PBEsol run on Ge on Al's site in a stack of amorphous Al2O3 between Mo(110) electrodes with 6.2 more O per nm², 2.4 Å from the electrode's outer plane at interface 1, at a site bonded to 5 O, 8.9×10¹³ per cm² (remark: one site in one model; includes a wider rearrangement of the stack; not checked against measurements) finished: formation energy at the electrode's Fermi level (against Ge and fcc Al) = 3.28 eV
ωB97M-V/SMD//B3LYP-D4 with 12 explicit outer waters and a learned potential's vibrations run on aqueous conversion of [V(C2H4O2)(OH)(H2O)4]²⁺ (octahedral, triplet, ligand bound by 1 carboxyl O, protonated at carboxyl O) to [V(C2H3O2)(H2O)5]²⁺ (octahedral, triplet, ligand bound by 1 carboxyl O), balanced by liquid water; ligand, in any protonation state: acetate (remark: not checked against measurements; unsure by about 10 kJ/mol) finished: standard Gibbs energy change at 25 °C = 2.0 kJ/mol
DD-r²SCAN run on monoclinic HfO2 (P21/c), Ti on Hf's site next to a vacancy of O, on the O site with 3 Hf neighbours at a mean 2.08 Å, net spin 1 μB at charge +1 and 2 μB at charge 0 (remark: the host also self-traps holes; such values missed their lab check) finished: emission width at 0 K (hole capture at charge 0) = 0.51 eV
DD-r²SCAN run on zinc-blende AlAs (F-43m), Al on As's site, net spin 2 μB at charge +2 and 3 μB at charge +1 (remark: one charge is never the lowest (negative U)) finished: transition level above valence band (+2/+1) = 0.11 eV, transition level below conduction band (+2/+1) = 2.24 eV
r²SCAN+rVV10//rev-vdW-DF2 run on the reaction HCHO* → HCO* + H* on Ru(0001) precovered with 1.9 (MeCp) per nm², 1.59 nm² cell (remark: the same calculation in rev-vdW-DF2 missed its lab check on clean surfaces' barriers; the clean surface's cell may differ in width) finished: energy of the transition state less that on the clean surface, both relative to the gas = -0.01 eV
HSE06 ΔSCF on r²SCAN+rVV10 geometries run on hydroxylated anatase TiO2(001), with 4.7 terminal OH per nm², I atom (bonded to Hf) of intact adsorbed HfI4, coverage 0.78 per nm² (remark: not checked against measurements; the real surface's full reconstruction is left out) finished: core-level I 3d5/2 binding-energy shift (relative to I bonded to Hf in gaseous HfI4) = -1.79 eV
harmonic transition-state theory on RPBE//rev-vdW-DF2 run on reaction AlH3(N(CH3)3)* → AlH3* + N(CH3)3* on Al-terminated γ-TiAl(110) precovered with 8.8 Cl per nm², 1.37 nm² cell (remark: the surface itself rearranges; the layer rearranges into a lower form than its reference; an adsorbed state may be short-lived; it may split as it lands; the layer has a lower arrangement that the search missed; counts from the reactant's rearranged layer; the search may have missed a lower arrangement of the layer; may include a further rebuilding of the surface; the layer is metastable; only an estimate, as no saddle converged; may be too fast, as any rise to the separated fragments isn't counted) finished: log10 of the forward rate constant in s⁻¹ (200 °C) = 4.0, log10 of the forward rate constant in s⁻¹ (300 °C) = 5.7, log10 of the forward rate constant in s⁻¹ (400 °C) = 6.9
HSE06 run on vacant Ga site near the interface of pseudomorphic Al0.5Ga0.5N on GaN(0001), 3.6 Å into the GaN from interface 1, the Ga face, (0001), of GaN against Al0.5Ga0.5N, at a site bonded to 4 N (remark: one site in one model; a metastable level; the defect moves or rebonds away from this site; a broken-symmetry spin state; this method missed its lab check; includes rebonding) finished: vertical level above valence band of GaN (charge +2 to +1) = 2.00 eV, relaxation energy after the vertical transition (charge +2 to +1) = 1.06 eV, mass-weighted displacement ΔQ between the charge states (+2/+1) = 12.0 amu^½ Å
HSE06 ΔSCF on r²SCAN geometries run on cubic calcium fluoride, substitutional La impurity at the Ca site complexed with a substitutional Na impurity at the Ca site, charge 0, atom: F with 3 Ca at 2.40 Å and 1 La at 2.41 Å, 2.4 Å from the defect (remark: such values missed their lab check, which had only other elements) finished: core-level F 1s binding-energy shift (relative to the perfect crystal) = 0.53 eV
G0W0@ωB97X-D3(BJ)//ωB97X-D3(BJ) run on gaseous TiEtCl, name: chloro(ethyl)titanium (remark: not checked against measurements) finished: binding energy of occupied level 1 (counted from the highest, with levels of like energy grouped) = 7.2 eV, binding energy of occupied level 2 (counted from the highest, with levels of like energy grouped) = 8.0 eV, binding energy of occupied level 3 (counted from the highest, with levels of like energy grouped) = 9.0 eV, binding energy of occupied level 4 (counted from the highest, with levels of like energy grouped) = 11.1 eV, binding energy of occupied level 5 (counted from the highest, with levels of like energy grouped) = 11.8 eV, binding energy of occupied level 6 (counted from the highest, with levels of like energy grouped) = 11.8 eV
r²SCAN-D4/SMD//B3LYP-D4 with 12 explicit outer waters run on the aqueous equilibrium [Ge(HPO4)(OH)3]⁻ + H3PO4 + H2O ⇌ [Ge(H2PO4)2(OH)3(H2O)]⁻, ligand, in any protonation state: phosphate (remark: not checked against measurements, and ωB97M-V/SMD's mean absolute error on binding constants is 2.5 log units) finished: log10 of the equilibrium constant at 25 °C = 6.7
PBEsol on HSE06 geometries run on ZrSiO4 (I41/amd), N on O's site next to a vacancy of O, charge +2, spin 1/2, about Cs symmetry, nucleus: Zr with 6 O at 2.01 to 2.22 Å and 1 N at 2.28 Å, 2.28 Å from the atom with the most spin finished: quadrupole coupling eQVzz/h of ⁹¹Zr = -58.6 MHz, net spin on the atom (in its Voronoi cell) = -0.014 electrons
r2SCAN run on amorphous In-Ga-Zn-O (In:Ga:Zn = 1:3:6), O atom (bonded to 2 Ga and 1 Zn; 2.72 Å from the defect) at an O vacancy holding one H (charge -1; as H on metal; the missing O was bonded to 2 Ga and 1 Zn; nearest metals Ga at 1.7 Å, Zn at 1.9 Å, Ga at 2.5 Å, Zn at 3.2 Å and Ga at 3.3 Å) (remark: not checked against measurements; a learned potential made the glass; it may ionize in a larger cell; metals trap two of the electrons, and in HSE06 such forms are almost never as stable as charge +1; without the cell's charged background, about 0.2 eV higher per unit of positive charge; with the core hole its sign may differ) finished: initial-state O 1s binding-energy shift (relative to its element's mean in the defect-free film) = 0.30 eV, initial-state O 1s binding-energy shift (relative to the same atom without the defect) = -0.08 eV
optB88-vdW//rev-vdW-DF2 run on Si-terminated HfSi(210) slab with SiClF adsorbed (bulk axes b < c < a) (remark: the same calculation in rev-vdW-DF2 missed its lab check) finished: formation energy (against HF(g), SiH4(g), HCl(g) and H2(g)) = -2.97 eV
LDA run on Mg-Zr co-doped wurtzite AlN with 16.7% Mg and 16.7% Zr on the cation sites, (0001) film at +2% biaxial strain, one quasi-random Al32Mg8Zr8N48 cell, uniform polarization reversal through the layered hexagonal structure (remark: not checked against measurements) finished: switching barrier = 104.3 meV per formula unit, energy of the reversed state relative to the start, with the dopants left in place = -6.7 meV per formula unit, spontaneous polarization (half the charge switched along c) = 99.2 μC/cm²
r2SCAN run on molybdenum (Mo) (Im-3m), complex of substitutional Cu_Mo with off-centre F_Mo, 108-site supercell, 2.38 Å apart, on lattice sites 3.15 Å apart, sharing no host neighbours, F beside 4 Mo (remark: this method missed its lab check on indium's pairs in Cu and Ag; may include binding to the vacancy beside F; the interaction reaches far, so further shells and periodic images may matter) finished: binding energy (positive if they attract) = 0.387 eV
DD-PBE0 on HSE06 geometries run on HZO (HfZrO4) (Pc), substitutional La impurity at the Hf site complexed with an O vacancy, polar orthorhombic phase, Hf and Zr in alternate (001) planes, charge -2, spin 1/2, on the O site with 2 Hf and 1 Zr at a mean 2.11 Å, about C1 symmetry, nucleus: O with 2 Hf at 2.06 to 2.16 Å and 1 Zr at 2.12 Å, 4.78 Å from the atom with the most spin finished: isotropic ¹⁷O hyperfine coupling a = -7.95 MHz, axial ¹⁷O hyperfine coupling b (A∥ = a + 2b) = -2.06 MHz, quadrupole coupling eQVzz/h of ¹⁷O = 1.15 MHz, net spin on the atom (in its Voronoi cell) = 0.025 electrons
B3LYP-D4/C-PCM run on second transition state in the aqueous cleavage of the Si-Sb bond of SiF3-SbH2 (a cluster model of antimony-doped silicon) by F⁻, 3 further explicit waters, etchant at 1 mol/L, associative path; at this point: Si-O forms finished: Si-Sb distance (bond to the leaving group) = 2.628 Å, magnitude of the imaginary frequency = 61 cm-1, Si-O distance (forming bond) = 2.767 Å, angle between the forming bond and the bond to the leaving group = 79 degrees
LAK on r²SCAN geometries run on In-Zn-O in the amorphous phase (In:Zn at. ratio 1:1), O atom (bonded to 2 In and 2 Zn at 2.03 to 2.21 Å), defect-free, quenched sample 7 (remark: such values missed their lab check; a learned potential made the glass) finished: quadrupole coupling C_Q of ¹⁷O = -3.52 MHz
harmonic transition-state theory on optB88-vdW//rev-vdW-DF2 run on the reaction Zn(C2H5)2F* + WOF3* → WO(C2H5)F3* + Zn(C2H5)F* on W(110) (remark: the same calculation in rev-vdW-DF2 missed its lab check on barriers; an adsorbate has partly split; the path's real top is probably higher; only an estimate, as no saddle converged) finished: log10 of the forward rate constant in s⁻¹ (200 °C, per site at unit coverages) = 3.0, log10 of the forward rate constant in s⁻¹ (300 °C, per site at unit coverages) = 4.7, log10 of the forward rate constant in s⁻¹ (400 °C, per site at unit coverages) = 5.8, log10 of the backward rate constant in s⁻¹ (300 °C, per site at unit coverages) = 6.3
r2SCAN run on an O vacancy in amorphous In-Si oxide (In:Si = 5:1), Fermi level at the conduction band minimum, against ½O2 (remark: a learned potential made the glass; not checked against measurements) finished: standard deviation over sites of the formation energy (charge +2) = 0.77 eV
r2SCAN run on aluminum nitride (AlN) (P63mc), O replacing N at a screw-type threading dislocation with a c-type Burgers vector, Burgers vector [0001], line along [0001], lowest core structure found, one defect per 10.0 Å of line (remark: this method missed its lab check in Si) finished: binding energy to the dislocation (positive if they attract, Fermi level 1.18 eV above the valence band) = 1.60 eV, binding energy to the dislocation (positive if they attract, Fermi level 3.33 eV above the valence band) = 2.61 eV
HSE06 run on low quartz (silicon dioxide), substitutional C impurity at the Si site complexed with an O vacancy, net spin 1 μB at charge +1 and 0 μB at charge 0, in a metastable form at charge +1 (remark: one charge is never the lowest (negative U); one vibration describes it poorly; such values missed their lab check) finished: Huang Rhys factor (charge +1, from the geometry of charge 0) = 140, effective phonon energy (charge +1, along the +1/0 configuration coordinate) = 21 meV, Huang Rhys factor (charge 0, from the geometry of charge +1) = 82, effective phonon energy (charge 0, along the +1/0 configuration coordinate) = 35 meV, emission width at 0 K (electron capture at charge +1) = 0.50 eV
optB86b-vdW on r²SCAN geometries run on hafnium mononitride (HfN) (Fm-3m), Ir solute, rich limits set by the pure elements or spontaneous vacancies, ignoring other compounds (remark: the same calculation in r2SCAN missed its lab check) finished: equilibrium activation energy of diffusion by Hf vacancies, from its most stable site (Hf-rich) = 5.92 eV, equilibrium activation energy of diffusion by N vacancies, from its most stable site (Hf-rich) = 3.28 eV, equilibrium activation energy of diffusion by Hf vacancies, from its most stable site (N-rich) = 2.73 eV, equilibrium activation energy of diffusion by N vacancies, from its most stable site (N-rich) = 6.74 eV